ZrSn3Te7S (space group Pm); MACE-MPA-0 (machine-learned potential) (remark: doubtful: it includes the strain energy of another functional's geometry); alloy formation enthalpy from the P2/m parent compounds ZrSn$_3$S$_8$ and ZrSn$_3$Te$_8$ 7.145 meV/atom